{"formula": "Th2SnPo", "sg": "R3m", "xc": "anisotropic Eliashberg theory in PBEsol", "superconducting temperature by anisotropic Eliashberg theory [K]": 0.0}
{"formula": "ScHTe", "sg": "P-6m2", "xc": "r2SCAN, fully quasi-harmonic", "mean linear thermal expansion at 300 K in the full quasi-harmonic approximation by r2SCAN [10⁻⁶/K]": 15.8}
{"formula": "La2H2Se", "sg": "P-3m1", "xc": "r2SCAN", "density [g/cm³]": 5.80, "energy above competing phases [meV/atom]": -21, "cohesive energy [eV/atom]": 4.38, "states at Fermi level [per eV per atom]": 0.19}
{"formula": "TiAu3", "sg": "Pmmn", "xc": "r2SCAN", "volume [Å³ per atom]": 16.9}
{"formula": "cubic perovskite BaNbO3", "sg": "Pm-3m", "xc": "PBEsol", "phonon-limited resistivity at 300 K along the best direction [μΩ cm]": 8.47, "ratio of the highest to the lowest resistivity by direction": 1.00, "phonon-limited resistivity at 77 K by Ziman's formula [μΩ cm]": 0.47, "rise of the phonon-limited resistivity with temperature at 300 K [% per K]": 0.50, "Drude lifetime of the electrons at 300 K [fs]": 25.4, "plasma energy in PBEsol [eV]": 4.77}
{"formula": "TaO2", "sg": "P21/c", "xc": "r2SCAN+rVV10", "energy of formation [eV per atom]": -2.90}
{"formula": "SnSbSF3", "sg": "P1", "xc": "r2SCAN", "calculated least direct gap [eV]": 2.93}
{"formula": "LiLaS2", "sg": "R-3m", "xc": "r2SCAN+rVV10", "remark": "without LO-TO splitting", "top optical phonon [cm⁻¹]": 281}
{"formula": "K2RhInH6", "sg": "Fm-3m", "case": "temperature: 300, doping: 20", "xc": "a constant relaxation time in r2SCAN with spin-orbit coupling", "Seebeck coefficient with 10²⁰ electrons per cm³ at 300 K from the bands alone [μV/K]": -240, "Seebeck coefficient with 10²⁰ holes per cm³ at 300 K from the bands alone [μV/K]": 48}
{"formula": "Ca2Sb", "sg": "I4/mmm", "xc": "HSE06 with spin-orbit coupling", "band gap by HSE06 with spin-orbit coupling [eV]": 0.43, "inversion energy by HSE06 (negative if inverted) [eV]": 0.60, "topological band gap by HSE06 [eV]": 0.00}
{"formula": "zinc-blende GaP", "sg": "F-43m", "measured": "refractive index 3.2 (optical region)", "xc": "HSE06, of the electrons alone, at long wavelengths", "birefringence": 0.000, "refractive index": 2.990}
{"formula": "half-Heusler HfIrSb", "sg": "F-43m", "xc": "r2SCAN+rVV10", "remark": "without LO-TO splitting", "top optical phonon [cm⁻¹]": 179}